Relaxed structures from a DFT study of a Si vacancy near the interface of Al2O3 on 4H-SiC(0001)

They can include metastable forms and reference structures, such as a clean host or a free molecule. Learned potentials proposed many of the starting structures, and made any amorphous part.

A periodic cell (Al50C75H4O81Si74), relaxed in r2SCAN:
284
Lattice="11.0974 0 0 -0.4268 11.0892 0 0.2194 0.2714 24.2736" pbc="T T T"
C 5.575 9.645 0.038
C 8.149 0.778 0.134
C 2.505 10.49 0.056
C 7.279 3.73 0.244
C 4.256 4.453 0.238
C 6.43 6.65 0.169
C 0.404 8.174 0.211
C 0.009 0.084 0.326
C 5.151 1.518 0.307
C 10.289 3.057 0.272
C 3.376 7.399 0.318
C 8.639 8.885 0.279
C 2.185 2.339 0.405
C 1.249 5.211 0.431
C 9.422 5.954 0.448
Si 4.678 6.242 0.744
Si 6.801 8.401 0.706
Si 6.439 0.226 0.76
Si 8.567 2.494 0.81
Si 1.722 6.997 0.838
Si 0.854 9.866 0.826
Si 3.47 1.021 0.908
Si 0.432 1.825 0.913
Si 5.575 3.269 0.859
Si 7.678 5.448 0.882
Si 8.954 10.656 0.868
Si 2.615 4.049 1.041
Si 9.874 7.674 0.995
Si 10.667 4.72 1.087
C 6.452 0.277 2.713
C 6.666 8.36 2.706
C 0.971 9.862 2.749
C 3.485 0.946 2.787
C 0.483 1.765 2.81
C 8.573 2.49 2.751
C 5.575 3.288 2.775
C 7.703 5.45 2.792
C 4.786 6.414 2.772
C 1.694 6.917 2.796
C 8.981 10.6 2.777
C 2.633 4.018 2.888
C 10.687 4.708 2.919
C 9.809 7.678 2.86
C 5.137 7.938 2.943
C 4.123 8.91 3.046
Si 1.764 0.5 3.402
Si 9.837 1.258 3.404
Si 6.862 2.012 3.368
Si 3.908 2.731 3.425
Si 8.963 4.208 3.443
Si 5.991 5.054 3.399
Si 3.062 5.799 3.421
Si 8.048 7.186 3.393
Si 2.265 8.582 3.397
Si 10.303 9.393 3.405
Si 7.232 10.091 3.363
Si 4.388 10.769 3.388
Si 0.902 3.493 3.479
Si 0.015 6.45 3.477
C 1.752 0.515 5.307
C 9.842 1.263 5.311
C 6.857 2.006 5.293
C 3.889 2.729 5.323
C 8.978 4.22 5.341
C 5.995 5.011 5.318
C 3.049 5.751 5.335
C 8.082 7.189 5.315
C 2.204 8.637 5.326
C 10.295 9.404 5.309
C 7.251 10.104 5.291
C 4.328 10.839 5.311
C 0.9 3.488 5.358
C 0.02 6.446 5.363
Si 6.438 0.28 5.938
Si 3.454 1 5.939
Si 0.466 1.749 5.941
Si 8.558 2.493 5.945
Si 5.587 3.247 5.938
Si 9.834 7.69 5.946
Si 0.908 9.886 5.944
Si 8.995 10.621 5.928
Si 2.617 3.982 5.951
Si 10.697 4.714 5.965
Si 7.707 5.458 5.957
Si 4.731 6.199 6.021
Si 1.735 6.937 5.974
Si 6.857 8.416 6.013
Si 3.877 9.151 5.999
C 6.435 0.271 7.83
C 3.457 1.015 7.825
C 0.47 1.749 7.828
C 8.558 2.495 7.839
C 5.598 3.25 7.83
C 2.612 3.982 7.84
C 10.706 4.712 7.849
C 7.72 5.467 7.842
C 9.844 7.686 7.828
C 0.901 9.878 7.832
C 8.992 10.63 7.819
C 4.739 6.21 7.883
C 1.75 6.927 7.86
C 6.849 8.414 7.875
C 3.886 9.147 7.873
Si 8.133 0.766 8.468
Si 5.167 1.519 8.453
Si 2.181 2.252 8.459
Si 10.274 2.977 8.456
Si 7.299 3.753 8.49
Si 4.316 4.463 8.484
Si 1.319 5.199 8.485
Si 9.43 5.962 8.474
Si 6.455 6.682 8.524
Si 3.446 7.43 8.518
Si 0.461 8.154 8.476
Si 8.575 8.914 8.482
Si 5.585 9.652 8.528
Si 2.595 10.393 8.482
Si 10.713 11.109 8.45
C 5.168 1.529 10.324
C 10.266 2.965 10.335
C 9.449 5.979 10.343
C 10.722 11.096 10.335
C 8.117 0.759 10.367
C 2.188 2.259 10.363
C 7.306 3.774 10.409
C 4.319 4.466 10.378
C 1.323 5.185 10.389
C 6.46 6.684 10.403
C 3.452 7.431 10.41
C 0.478 8.143 10.37
C 8.569 8.919 10.359
C 5.579 9.64 10.436
C 2.603 10.399 10.38
Si 0.469 1.741 10.921
Si 8.552 2.485 10.922
Si 6.403 0.288 11.026
Si 3.473 1.042 10.969
Si 5.606 3.238 10.982
Si 2.611 3.976 10.978
Si 10.684 4.704 10.969
Si 4.754 6.196 11
Si 1.745 6.898 11.003
Si 9.859 7.697 10.992
Si 3.866 9.16 11.033
Si 0.901 9.864 10.976
Si 9.001 10.639 10.951
Si 7.785 5.516 11.079
Si 6.877 8.404 11.061
H 0.506 1.693 12.396
O 10.574 4.64 12.55
H 4.717 6.161 12.492
O 3.591 1.127 12.63
O 8.435 2.438 12.579
O 9.779 7.867 12.641
O 0.901 9.678 12.621
O 9.114 10.724 12.585
O 6.202 0.383 12.661
O 5.576 3.137 12.655
O 2.747 3.982 12.652
O 8.018 5.674 12.708
O 1.853 6.855 12.663
O 6.942 8.269 12.657
O 3.725 9.278 12.689
Al 3.919 2.82 13.618
Al 8.151 7.406 13.616
Al 4.266 10.935 13.604
Al 6.924 2.306 13.739
Al 9.33 4.094 13.679
Al 2.093 8.487 13.69
Al 10.241 9.409 13.716
Al 9.604 1.015 13.814
Al 2.586 5.425 13.941
O 10.329 2.611 14.155
O 10.535 11.101 14.47
O 7.982 1.003 14.626
O 5.003 1.736 14.627
O 7.713 3.742 14.607
O 3.953 4.368 14.723
O 8.791 8.86 14.652
O 2.782 10.217 14.714
O 2.071 1.73 14.824
O 2.92 7.088 14.755
O 0.564 8.739 14.782
O 1.275 4.584 14.939
Al 1.159 11.088 14.915
Al 0.724 2.834 15.047
O 9.754 5.21 15.065
O 5.21 10.415 15.218
O 7.64 6.809 15.286
Al 7.904 5.105 15.77
Al 6.723 11.18 15.836
Al 0.143 5.535 15.942
Al 3.904 9.573 16.156
Al 4.723 1.317 16.321
Al 8.221 8.385 16.268
Al 4.449 4.377 16.413
Al 2.916 7.151 16.525
O 11.039 2.358 16.625
Al 0.477 8.648 16.588
O 1.026 6.895 16.668
O 0.72 10.642 16.663
O 6.217 4.319 16.799
O 4.609 7.957 16.785
O 6.382 1.38 16.885
O 7.484 10.016 16.896
O 3.934 2.761 17.018
O 2.393 8.865 16.966
O 9.828 8.522 17.174
O 8.854 5.077 17.339
O 3.254 5.506 17.27
O 3.631 11.004 17.289
Al 0.316 0.913 17.542
O 0.31 4.7 17.545
Al 10.018 3.566 17.679
Al 6.853 2.88 17.78
O 7.342 7.511 17.767
O 8.565 2.567 17.922
Al 1.988 10.402 18.089
Al 5.611 7.776 18.244
Al 1.816 5.153 18.343
O 1.887 1.089 18.393
Al 8.647 6.471 18.409
Al 3.208 2.242 18.527
O 9.813 11.199 18.584
O 0.736 9.094 18.744
Al 7.236 10.231 18.683
O 5.595 9.526 18.864
Al 9.998 9.08 18.986
O 10.567 2.69 19.2
O 2.277 3.601 19.177
Al 9.17 1.442 19.316
O 4.6 1.506 19.293
O 7.511 0.748 19.367
O 5.463 6.339 19.423
O 9.874 7.235 19.433
Al 4.491 10.835 19.43
O 6.286 3.382 19.456
O 1.493 6.237 19.718
O 3.464 7.923 19.686
O 8.332 9.299 19.652
O 8.184 5.484 19.801
Al 1.725 8.006 19.769
O 2.806 10.373 19.81
Al 6.531 5.04 19.978
Al 0.905 2.914 20.102
Al 5.781 1.986 20.644
Al 4.39 6.971 20.771
O 1.406 1.47 21.026
Al 9.402 6.259 20.959
O 10.368 9.699 21.075
O 5.059 11.223 21.121
O 9.582 1.209 21.156
O 0.639 4.158 21.27
Al 11.083 0.353 21.519
Al 1.436 5.789 21.52
O 1.546 8.607 21.474
Al 8.592 9.165 21.456
Al 2.704 9.915 21.528
O 4.312 2.764 21.595
O 3.369 5.666 21.613
O 5.68 7.906 21.621
O 8.248 7.391 21.705
O 6.419 5.136 21.802
O 10.942 6.78 21.79
O 7.17 2.34 21.857
O 7.378 10.355 21.935
Al 2.863 1.734 22.06
O 9.212 4.663 22.064
Al 5.691 9.829 22.2
Al 8.251 0.953 22.372
Al 6.771 6.846 22.489
Al 0.018 8.455 22.529
O 3.984 9.32 22.472
Al 7.618 3.957 22.557
Al 3.922 4.26 22.648
Al 10.79 4.184 22.794
O 2.448 11.219 22.8
O 0.205 0.435 23.178
O 2.534 2.985 23.224
O 9.374 9.082 23.153
O 1.177 5.261 23.279
H 5.362 1.806 23.486
H 9.707 6.272 23.635
Si 4.032 9.334 24.186

A periodic cell (Al50C75H4O81Si74, charge -1, net moment 1 μB), relaxed in r2SCAN:
284
Lattice="11.0974 0 0 -0.4268 11.0892 0 0.2194 0.2714 24.2736" pbc="T T T"
C 5.581 9.639 0.037
C 8.151 0.774 0.136
C 2.509 10.486 0.065
C 7.284 3.725 0.243
C 4.262 4.449 0.238
C 6.438 6.644 0.167
C 0.412 8.172 0.212
C 0.011 0.082 0.329
C 5.153 1.511 0.306
C 10.293 3.055 0.272
C 3.385 7.392 0.315
C 8.646 8.881 0.278
C 2.188 2.339 0.41
C 1.255 5.212 0.434
C 9.429 5.951 0.444
Si 6.808 8.393 0.713
Si 6.44 0.22 0.77
Si 8.571 2.49 0.815
Si 4.689 6.237 0.756
Si 1.732 6.998 0.849
Si 0.857 9.865 0.835
Si 3.473 1.021 0.915
Si 0.434 1.824 0.92
Si 5.58 3.262 0.863
Si 7.686 5.443 0.885
Si 8.956 10.651 0.876
Si 2.621 4.05 1.048
Si 9.882 7.671 0.999
Si 10.674 4.719 1.091
C 6.452 0.268 2.714
C 8.577 2.484 2.75
C 6.677 8.348 2.7
C 3.484 0.947 2.787
C 0.483 1.766 2.812
C 5.581 3.277 2.771
C 7.715 5.441 2.786
C 4.8 6.403 2.763
C 1.707 6.92 2.797
C 0.972 9.865 2.751
C 8.977 10.593 2.779
C 2.64 4.024 2.891
C 10.695 4.707 2.918
C 9.822 7.674 2.858
C 5.149 7.929 2.946
C 4.137 8.901 3.084
Si 1.763 0.502 3.409
Si 9.836 1.25 3.409
Si 6.866 2 3.374
Si 3.912 2.735 3.432
Si 8.974 4.201 3.447
Si 6.007 5.037 3.407
Si 3.082 5.809 3.434
Si 8.066 7.173 3.404
Si 2.266 8.587 3.421
Si 10.302 9.39 3.412
Si 7.224 10.073 3.377
Si 4.386 10.773 3.411
Si 0.911 3.495 3.485
Si 0.029 6.45 3.483
C 1.742 0.528 5.309
C 9.835 1.245 5.313
C 6.865 1.981 5.294
C 3.89 2.753 5.324
C 9.001 4.202 5.342
C 6.03 4.96 5.311
C 3.117 5.802 5.339
C 8.129 7.162 5.31
C 2.16 8.672 5.332
C 10.277 9.404 5.311
C 7.205 10.039 5.295
C 4.294 10.899 5.315
C 0.919 3.499 5.36
C 0.049 6.445 5.366
Si 6.424 0.253 5.932
Si 3.445 1.029 5.938
Si 0.463 1.754 5.939
Si 8.56 2.48 5.942
Si 5.601 3.238 5.93
Si 2.647 4.025 5.945
Si 7.729 5.44 5.946
Si 9.841 7.68 5.939
Si 0.886 9.898 5.944
Si 8.955 10.591 5.922
Si 10.713 4.717 5.963
Si 4.873 6.294 5.992
Si 1.767 6.957 5.969
Si 6.748 8.274 5.984
Si 3.855 9.192 5.991
C 6.427 0.268 7.83
C 3.448 1.03 7.828
C 0.466 1.756 7.828
C 8.558 2.492 7.839
C 5.6 3.251 7.828
C 2.616 3.997 7.837
C 10.71 4.716 7.849
C 7.725 5.465 7.84
C 9.846 7.687 7.827
C 0.89 9.89 7.835
C 8.98 10.627 7.817
C 4.751 6.22 7.881
C 1.755 6.939 7.86
C 6.839 8.403 7.873
C 3.862 9.174 7.892
Si 5.163 1.522 8.447
Si 10.701 11.113 8.444
Si 8.124 0.763 8.461
Si 2.179 2.266 8.452
Si 10.272 2.982 8.451
Si 7.301 3.754 8.48
Si 4.323 4.482 8.467
Si 1.324 5.212 8.478
Si 9.431 5.965 8.469
Si 6.455 6.683 8.526
Si 3.456 7.444 8.503
Si 0.461 8.163 8.47
Si 8.557 8.908 8.466
Si 5.575 9.644 8.515
Si 2.585 10.405 8.486
C 5.165 1.533 10.323
C 10.264 2.971 10.335
C 9.451 5.982 10.344
C 10.713 11.103 10.333
C 8.112 0.762 10.366
C 2.184 2.27 10.364
C 7.31 3.776 10.405
C 4.321 4.471 10.371
C 1.324 5.194 10.387
C 6.464 6.681 10.413
C 3.453 7.437 10.407
C 0.478 8.152 10.371
C 8.566 8.92 10.354
C 5.577 9.642 10.437
C 2.592 10.415 10.392
Si 0.466 1.747 10.916
Si 8.55 2.486 10.917
Si 8.994 10.639 10.943
Si 6.398 0.289 11.02
Si 3.469 1.053 10.97
Si 5.608 3.245 10.965
Si 2.614 3.986 10.968
Si 10.687 4.709 10.965
Si 4.753 6.2 10.995
Si 1.746 6.907 10.995
Si 9.857 7.703 10.984
Si 3.861 9.167 11.022
Si 0.895 9.875 10.974
Si 7.788 5.516 11.077
Si 6.875 8.405 11.059
H 0.501 1.696 12.392
O 10.583 4.64 12.549
H 4.705 6.161 12.489
O 3.596 1.148 12.639
O 8.437 2.436 12.579
O 5.589 3.154 12.643
O 2.757 3.994 12.648
O 9.776 7.87 12.639
O 0.889 9.687 12.625
O 9.108 10.723 12.582
O 6.196 0.387 12.66
O 8.03 5.664 12.712
O 1.849 6.862 12.662
O 6.943 8.268 12.659
O 3.719 9.285 12.686
Al 3.96 2.852 13.592
Al 8.153 7.403 13.61
Al 4.256 10.93 13.585
Al 6.918 2.307 13.739
Al 9.327 4.101 13.667
Al 2.089 8.493 13.681
Al 10.228 9.416 13.705
Al 9.596 1.023 13.802
Al 2.584 5.431 13.93
O 10.324 2.616 14.159
O 10.513 11.102 14.478
O 7.978 1.006 14.627
O 5.026 1.778 14.627
O 7.713 3.742 14.608
O 3.958 4.383 14.719
O 8.79 8.856 14.653
O 2.777 10.212 14.713
O 2.915 7.093 14.753
O 0.562 8.757 14.783
O 2.05 1.702 14.858
O 1.279 4.577 14.939
Al 1.139 11.065 14.915
Al 0.72 2.824 15.05
O 9.754 5.213 15.062
O 5.195 10.437 15.218
O 7.637 6.809 15.285
Al 7.909 5.106 15.765
Al 6.718 11.186 15.836
Al 0.145 5.53 15.937
Al 3.893 9.579 16.152
Al 4.718 1.319 16.306
Al 8.217 8.384 16.266
Al 4.446 4.377 16.411
Al 2.912 7.152 16.52
O 11.028 2.362 16.632
Al 0.469 8.648 16.587
O 1.019 6.897 16.659
O 0.707 10.63 16.67
O 6.212 4.318 16.803
O 4.606 7.962 16.782
O 6.374 1.379 16.89
O 7.476 10.015 16.891
O 3.93 2.762 17.016
O 2.389 8.863 16.97
O 9.821 8.52 17.178
O 8.854 5.081 17.336
O 3.25 5.508 17.27
O 3.62 11.01 17.282
Al 0.31 0.91 17.535
O 0.309 4.702 17.545
Al 10.014 3.57 17.683
Al 6.845 2.879 17.782
O 7.334 7.512 17.767
O 8.558 2.573 17.927
Al 1.984 10.401 18.089
Al 5.601 7.777 18.246
Al 1.816 5.151 18.345
O 1.879 1.086 18.392
Al 8.642 6.474 18.407
Al 3.203 2.236 18.523
O 9.806 11.206 18.582
O 0.735 9.09 18.748
Al 7.235 10.23 18.68
O 5.592 9.529 18.862
Al 9.998 9.075 18.994
O 10.558 2.701 19.209
O 2.273 3.597 19.174
Al 9.166 1.445 19.319
O 4.594 1.505 19.296
O 7.51 0.745 19.362
O 5.463 6.336 19.423
O 9.872 7.231 19.433
Al 4.492 10.836 19.437
O 6.279 3.381 19.458
O 1.496 6.238 19.718
O 3.471 7.918 19.68
O 8.329 9.296 19.651
O 8.183 5.481 19.797
Al 1.731 8.007 19.77
O 2.807 10.368 19.81
Al 6.531 5.038 19.981
Al 0.901 2.915 20.105
Al 5.775 1.989 20.651
Al 4.393 6.97 20.775
O 1.403 1.471 21.027
Al 9.402 6.256 20.959
O 10.367 9.7 21.065
O 5.061 11.226 21.124
O 9.579 1.208 21.156
O 0.642 4.161 21.272
Al 11.08 0.352 21.522
Al 1.438 5.791 21.524
O 1.548 8.607 21.473
Al 8.593 9.164 21.457
Al 2.703 9.918 21.535
O 4.307 2.764 21.596
O 3.37 5.664 21.611
O 5.682 7.903 21.621
O 8.247 7.39 21.699
O 6.423 5.135 21.8
O 10.944 6.782 21.785
O 7.171 2.34 21.854
O 7.38 10.355 21.932
Al 2.858 1.736 22.067
O 9.215 4.663 22.06
Al 5.694 9.829 22.21
Al 8.251 0.952 22.38
Al 6.773 6.844 22.494
Al 0.022 8.451 22.538
O 3.986 9.32 22.47
Al 7.62 3.955 22.561
Al 3.919 4.26 22.657
Al 10.793 4.189 22.801
O 2.447 11.221 22.8
O 9.379 9.077 23.148
O 0.203 0.427 23.178
O 2.529 2.99 23.225
O 1.181 5.269 23.279
H 5.364 1.796 23.485
H 9.715 6.272 23.632
Si 4.037 9.328 24.191

A periodic cell (Al50C75H4O81Si74), relaxed in r2SCAN:
284
Lattice="11.0974 0 0 -0.4268 11.0892 0 0.2194 0.2714 24.2736" pbc="T T T"
Si 3.846 9.092 0.021
C 8.155 0.784 0.142
C 5.591 9.656 0.075
C 2.504 10.484 0.093
C 7.273 3.733 0.244
C 4.241 4.404 0.18
C 6.425 6.659 0.183
C 0.413 8.165 0.235
C 0.008 0.077 0.339
C 5.147 1.503 0.301
C 10.29 3.064 0.275
C 2.175 2.331 0.384
C 1.25 5.215 0.436
Si 4.659 6.184 0.421
C 3.42 7.394 0.438
C 8.612 8.879 0.351
C 9.405 5.958 0.465
Si 6.452 0.239 0.786
Si 8.569 2.503 0.817
Si 5.576 3.244 0.849
Si 6.747 8.415 0.826
Si 3.461 1.027 0.91
Si 0.424 1.823 0.92
Si 7.66 5.446 0.905
Si 1.721 6.987 0.895
Si 0.852 9.865 0.858
Si 8.955 10.66 0.891
Si 2.597 4.034 1.031
Si 9.87 7.676 1.025
Si 10.658 4.726 1.094
C 6.469 0.298 2.722
C 3.458 0.973 2.776
C 0.474 1.774 2.809
C 8.57 2.519 2.752
C 5.553 3.24 2.756
C 7.602 5.495 2.8
C 1.793 6.923 2.82
C 0.975 9.866 2.769
C 9.007 10.635 2.789
C 2.601 3.975 2.87
C 10.673 4.732 2.922
C 9.829 7.683 2.881
C 6.659 8.445 2.869
C 4.107 9.036 3.054
Si 1.752 0.511 3.418
Si 9.844 1.288 3.418
Si 6.867 2.021 3.378
Si 3.884 2.714 3.429
Si 5.875 4.971 3.429
Si 10.311 9.409 3.431
Si 7.288 10.174 3.42
Si 4.371 10.856 3.372
Si 0.877 3.491 3.486
Si 8.93 4.241 3.455
Si 3.11 5.681 3.46
Si 0.053 6.46 3.501
Si 8.053 7.212 3.459
Si 2.289 8.63 3.473
C 5.25 8.376 3.611
C 5.196 7.986 5.137
C 1.751 0.536 5.314
C 9.857 1.298 5.318
C 6.865 2.025 5.291
C 3.883 2.754 5.319
C 8.98 4.242 5.34
C 5.998 4.982 5.316
C 3.042 5.731 5.341
C 8.145 7.199 5.34
C 10.293 9.428 5.323
C 7.304 10.171 5.312
C 4.315 10.916 5.292
C 0.899 3.502 5.358
C 0.047 6.458 5.371
C 2.167 8.666 5.361
Si 6.441 0.302 5.936
Si 3.459 1.031 5.937
Si 8.562 2.515 5.948
Si 5.59 3.252 5.938
Si 4.752 6.244 5.904
Si 6.882 8.445 5.933
Si 3.885 9.185 5.913
Si 9.009 10.661 5.942
Si 0.473 1.77 5.951
Si 2.614 3.995 5.956
Si 10.703 4.732 5.968
Si 7.71 5.477 5.954
Si 1.753 6.953 5.98
Si 9.86 7.7 5.953
Si 0.899 9.903 5.958
C 6.441 0.297 7.826
C 3.461 1.039 7.824
C 0.478 1.771 7.836
C 8.565 2.516 7.839
C 5.603 3.267 7.825
C 2.616 3.999 7.84
C 10.711 4.73 7.849
C 7.726 5.485 7.835
C 4.753 6.248 7.81
C 9.861 7.704 7.832
C 6.859 8.439 7.825
C 3.898 9.173 7.823
C 0.906 9.903 7.841
C 9.007 10.658 7.829
C 1.76 6.943 7.861
Si 5.171 1.539 8.448
Si 4.327 4.505 8.449
Si 8.139 0.786 8.465
Si 2.191 2.271 8.462
Si 10.281 2.996 8.458
Si 7.305 3.774 8.481
Si 1.327 5.219 8.484
Si 9.435 5.982 8.47
Si 6.457 6.714 8.48
Si 3.467 7.458 8.476
Si 0.473 8.175 8.477
Si 8.575 8.932 8.463
Si 5.591 9.666 8.489
Si 2.612 10.407 8.465
Si 10.723 11.13 8.461
C 5.176 1.55 10.321
C 10.273 2.982 10.338
C 9.456 5.997 10.341
C 8.575 8.937 10.345
C 10.731 11.117 10.344
C 8.123 0.779 10.367
C 2.198 2.278 10.368
C 7.318 3.794 10.4
C 4.33 4.494 10.351
C 1.328 5.202 10.389
C 6.466 6.707 10.37
C 3.462 7.452 10.381
C 0.487 8.163 10.372
C 5.587 9.659 10.411
C 2.614 10.418 10.372
Si 0.478 1.762 10.926
Si 8.558 2.503 10.921
Si 9.006 10.654 10.942
Si 6.408 0.302 11.013
Si 3.484 1.06 10.968
Si 5.617 3.264 10.956
Si 2.626 3.999 10.963
Si 10.688 4.721 10.97
Si 4.764 6.222 10.973
Si 1.758 6.918 10.987
Si 9.863 7.717 10.981
Si 6.88 8.423 11.038
Si 3.878 9.175 11.007
Si 0.913 9.885 10.974
Si 7.785 5.54 11.062
H 0.516 1.717 12.401
H 4.73 6.188 12.466
O 3.608 1.146 12.639
O 8.442 2.448 12.583
O 5.597 3.165 12.632
O 2.776 4.002 12.641
O 10.569 4.647 12.552
O 9.775 7.882 12.634
O 6.937 8.288 12.638
O 0.914 9.701 12.624
O 9.112 10.727 12.581
O 6.203 0.388 12.654
O 7.999 5.7 12.694
O 1.866 6.871 12.652
O 3.739 9.289 12.671
Al 3.987 2.864 13.583
Al 8.135 7.409 13.596
Al 4.264 10.918 13.575
Al 6.915 2.304 13.741
Al 9.339 4.071 13.676
Al 2.098 8.492 13.676
Al 10.216 9.414 13.704
Al 9.596 1.011 13.813
Al 2.587 5.423 13.933
O 10.335 2.599 14.164
O 10.503 11.087 14.489
O 7.978 1.002 14.631
O 5.05 1.796 14.627
O 7.714 3.74 14.603
O 8.773 8.86 14.648
O 3.961 4.379 14.721
O 2.78 10.18 14.712
O 2.914 7.084 14.753
O 0.562 8.762 14.773
O 2.048 1.662 14.882
O 1.284 4.554 14.94
Al 1.132 11.028 14.915
Al 0.73 2.797 15.062
O 9.754 5.198 15.063
O 5.183 10.454 15.234
O 7.638 6.807 15.281
Al 7.917 5.103 15.752
Al 6.723 11.182 15.846
Al 0.147 5.506 15.935
Al 3.884 9.565 16.158
Al 4.723 1.294 16.297
Al 8.212 8.377 16.26
Al 4.444 4.358 16.413
Al 2.904 7.135 16.52
O 11.022 2.347 16.643
O 1.01 6.883 16.642
Al 0.465 8.63 16.571
O 0.698 10.602 16.679
O 6.207 4.31 16.807
O 4.601 7.952 16.786
O 6.374 1.365 16.904
O 7.475 10.01 16.908
O 3.934 2.738 17.018
O 2.379 8.841 16.988
O 9.82 8.506 17.167
O 8.847 5.055 17.333
O 3.245 5.494 17.274
O 3.612 10.988 17.299
Al 0.301 0.887 17.533
O 0.307 4.689 17.551
Al 10.01 3.552 17.69
Al 6.842 2.875 17.776
O 7.343 7.499 17.767
O 8.552 2.553 17.94
Al 1.965 10.381 18.101
Al 5.616 7.765 18.234
Al 1.817 5.127 18.35
O 1.87 1.068 18.397
Al 8.638 6.445 18.399
Al 3.207 2.208 18.522
O 9.791 11.201 18.59
Al 7.232 10.231 18.7
O 0.718 9.08 18.777
O 5.596 9.508 18.868
Al 9.983 9.038 18.968
O 10.545 2.701 19.232
O 2.279 3.573 19.18
Al 9.161 1.44 19.335
O 4.596 1.465 19.299
O 7.488 0.745 19.414
O 5.465 6.326 19.422
O 9.867 7.209 19.421
Al 4.463 10.791 19.432
O 6.273 3.363 19.46
O 1.504 6.23 19.717
O 3.47 7.93 19.735
O 8.341 9.301 19.67
O 8.181 5.462 19.798
Al 1.727 8.004 19.788
O 2.78 10.346 19.836
Al 6.529 5.019 19.976
Al 0.904 2.893 20.109
Al 5.802 1.934 20.623
Al 4.403 6.943 20.773
Al 9.406 6.241 20.947
O 1.398 1.442 21.029
O 10.368 9.67 21.145
O 5.016 11.151 21.141
O 9.58 1.182 21.173
O 0.654 4.148 21.278
Al 11.085 0.333 21.538
Al 1.433 5.787 21.516
O 1.559 8.568 21.508
Al 8.591 9.164 21.482
O 4.307 2.707 21.585
O 3.374 5.638 21.613
O 5.681 7.887 21.638
Al 2.746 9.858 21.563
O 8.262 7.384 21.691
O 6.432 5.135 21.804
O 10.935 6.766 21.789
O 7.164 2.32 21.862
O 7.361 10.342 21.954
Al 2.859 1.677 22.056
O 9.214 4.651 22.064
Al 5.681 9.792 22.24
Al 8.248 0.937 22.387
Al 6.803 6.842 22.48
Al 0.011 8.441 22.549
Al 7.62 3.941 22.555
Al 3.886 4.189 22.605
O 3.979 9.25 22.579
Al 10.795 4.184 22.796
O 2.467 11.175 22.823
O 0.226 0.422 23.193
O 2.507 2.952 23.196
O 9.321 9.046 23.21
O 1.183 5.275 23.283
H 5.363 1.776 23.48
H 9.676 6.276 23.651
